Simulation summary

We ran r²SCAN on Ca2SbAu in I4/mmm and found that its highest phonon frequency at q = 0 for the cell used in the calculation is 197.5 cm-1.

We ran PET-OMAD-S (machine-learned potential) on BiAlTi4 in C2/m and found that its highest phonon frequency at q = 0 for the cell used in the calculation is 302.8 cm-1.

We ran GGA-PBEsol on Li2SnGeSe4 in Cm and found that its highest phonon frequency at q = 0 for the cell used in the calculation is 368.7 cm-1.

We ran MACE-MPA-0 (machine-learned potential) on NbVRu in Cm and found that its highest phonon frequency at q = 0 for the cell used in the calculation is 288.7 cm-1 and its energy of mixing ΔE<sub>mix</sub> (reference states: V<sub>2</sub>Ru and Nb<sub>2</sub>Ru, both in space group I4/mmm) is 27.29 meV atom⁻¹.

We ran HSE06 on Ga2InAlO4F4 in Amm2 and found that its highest phonon frequency at q = 0 for the cell used in the calculation is 752.1 cm-1 and its energy of mixing ΔE<sub>mix</sub> (reference states: AlGa<sub>3</sub>O<sub>4</sub>F<sub>4</sub> and AlIn<sub>3</sub>O<sub>4</sub>F<sub>4</sub>, both in space group P3m1) is 32.49 meV atom⁻¹.

When Y<sub>2</sub>GeMoO<sub>8</sub> in I-4 is calculated with LC-ωPBE, the highest phonon frequency at q = 0 for the cell used in the calculation is 959.6 cm-1.

When Fe<sub>3</sub>AlGe<sub>2</sub> in Cmmm is calculated with SevenNet-l3i5 (machine-learned potential), the highest phonon frequency at q = 0 for the cell used in the calculation is 284.7 cm-1.

When ordered Ba<sub>0.5</sub>Ca<sub>0.5</sub>Se<sub>3</sub> in Amm2 is calculated with PET-OMat-S+D3(BJ) (machine-learned potential), the highest phonon frequency at q = 0 for the cell used in the calculation is 269.7 cm-1.

When CsRbLi<sub>2</sub>Br<sub>2</sub>Cl<sub>2</sub> in Amm2 is calculated with PET-OMat-S (machine-learned potential), the highest phonon frequency at q = 0 for the cell used in the calculation is 332.2 cm-1.

When Hg4CdSSeTe3 in Cm is calculated with r²SCAN, the highest phonon frequency at q = 0 for the cell used in the calculation is 227.8 cm-1 and the energy of mixing ΔE<sub>mix</sub> (reference states: Cd<sub>5</sub>SSeTe<sub>3</sub> and Hg<sub>5</sub>SSeTe<sub>3</sub>, both in space group Cm) is -11.10 meV atom⁻¹.

We ran r²SCAN on Cs<sub>2</sub>NaInBr<sub>3</sub>Cl<sub>3</sub> in Fmm2 and found that its highest phonon frequency at q = 0 for the cell used in the calculation is 255.1 cm-1.

We ran rVV10 on BeC<sub>2</sub> in P4<sub>2</sub>/mnm and found that its highest phonon frequency at q = 0 for the cell used in the calculation is 1945 cm-1.

When B2 RuGa in Pm-3m is calculated with r²SCAN, the highest phonon frequency at q = 0 for the cell used in the calculation is 262.9 cm-1, the ν (Hill average) is 0.301, the polycrystalline P-wave velocity is 5.915 km/s, the polycrystalline transverse sound velocity is 3.156 km/s and the Debye temperature from elastic wave velocities is 440.7 K.

We ran SevenNet-0 (machine-learned potential) on OsFeP4 in P2/m and found that its highest phonon frequency at q = 0 for the cell used in the calculation is 399.4 cm-1.

We ran LDA on Al2AsP in P-4m2 and found that its highest phonon frequency at q = 0 for the cell used in the calculation is 421.3 cm-1.

We ran HSE06 on Cd<sub>6</sub>Se<sub>3</sub>TeS<sub>2</sub> in P31m and found that its highest phonon frequency at q = 0 for the cell used in the calculation is 270.5 cm-1 and its energy of mixing ΔE<sub>mix</sub> (reference states: Cd<sub>2</sub>SeTe and Cd<sub>2</sub>SeS, both in space group P3m1) is -3.258 meV atom⁻¹.

When Sr<sub>2</sub>IrNiO<sub>6</sub> in Fm-3m is calculated with MACE-MPA-0 (machine-learned potential), the highest phonon frequency at q = 0 for the cell used in the calculation is 754.0 cm-1.

When Cs4Pt2S2TeSe in Cm is calculated with HSE06, the highest phonon frequency at q = 0 for the cell used in the calculation is 310.3 cm-1 and the energy of mixing ΔE<sub>mix</sub> (reference states: Cs<sub>2</sub>PtSSe and Cs<sub>2</sub>PtSTe, both in space group Imm2) is 4.219 meV atom⁻¹.

When GaNaTe2 in I-42d is calculated with r²SCAN, the highest phonon frequency at q = 0 for the cell used in the calculation is 211.8 cm-1.

We ran r²SCAN on Ag<sub>3</sub>In<sub>2</sub>GaO<sub>6</sub> in C2/m and found that its highest phonon frequency at q = 0 for the cell used in the calculation is 631.7 cm-1 and its energy of mixing ΔE<sub>mix</sub> (reference states: AgInO<sub>2</sub> and AgGaO<sub>2</sub>, both in space group R-3m) is 13.44 meV atom⁻¹.

When CuHgInTe2S in P1 is calculated with r²SCAN, the highest phonon frequency at q = 0 for the cell used in the calculation is 291.7 cm-1 and the energy of mixing ΔE<sub>mix</sub> (reference states: CuHgInTe<sub>3</sub> and CuHgInS<sub>3</sub>, both in space group Cm) is 17.90 meV atom⁻¹.

When Al<sub>4</sub>TeSe<sub>2</sub>S in Pm is calculated with PET-MAD-S 1.6+D3(BJ) (machine-learned potential), the highest phonon frequency at q = 0 for the cell used in the calculation is 442.3 cm-1.

We ran GGA-PBEsol on In2BiSb in P-4m2 and found that its highest phonon frequency at q = 0 for the cell used in the calculation is 164.9 cm-1 and its energy of mixing ΔE<sub>mix</sub> (reference states: InSb and InBi, both in space group F-43m) is 4.797 meV atom⁻¹.

We ran SevenNet-l3i5 (machine-learned potential) on Ba<sub>2</sub>O<sub>8</sub>IBr<sub>3</sub> in C2 and found that its highest phonon frequency at q = 0 for the cell used in the calculation is 706.8 cm-1.

When CuAgGaBO4 in I-4 is calculated with SevenNet-0 (machine-learned potential), the highest phonon frequency at q = 0 for the cell used in the calculation is 804.5 cm-1.

When Li<sub>2</sub>Ge<sub>2</sub>AsP in Pm is calculated with GGA-PBEsol, the highest phonon frequency at q = 0 for the cell used in the calculation is 352.5 cm-1.

When Ba<sub>2</sub>Ca<sub>2</sub>Ag<sub>4</sub>AsP<sub>3</sub> in Cm is calculated with r²SCAN, the highest phonon frequency at q = 0 for the cell used in the calculation is 276.9 cm-1 and the energy of mixing ΔE<sub>mix</sub> (reference states: BaCaAg<sub>2</sub>As<sub>2</sub> and BaCaAg<sub>2</sub>P<sub>2</sub>, both in space group P-3m1) is 1.991 meV atom⁻¹.

We ran r²SCAN on Ba3GeS3O2 in Cmm2 and found that its highest phonon frequency at q = 0 for the cell used in the calculation is 684.6 cm-1.

We ran rVV10 on InSe in C2/m and found that its highest phonon frequency at q = 0 for the cell used in the calculation is 213.7 cm-1.

When Hf<sub>2</sub>Al in I4/mcm is calculated with PET-OMat-S (machine-learned potential), the highest phonon frequency at q = 0 for the cell used in the calculation is 407.3 cm-1.

When RuAlCl6 in R-3m (-1% uniaxial strain along [0001]) is calculated with r2SCAN+rVV10 (remark: not the ground state; doubtful: the run may have ended in a false, metastable or unconverged electronic or spin state), the highest phonon frequency at q = 0 for the cell used in the calculation is 426.4 cm-1.

When LaY<sub>3</sub>TeSe<sub>3</sub>At<sub>4</sub> in Cm is calculated with r2SCAN+D3(BJ) (remark: doubtful: the cells may differ in a second way, such as a distortion that only some of them made, so their differences needn't come from the stated change), the highest phonon frequency at q = 0 for the cell used in the calculation is 215.2 cm-1.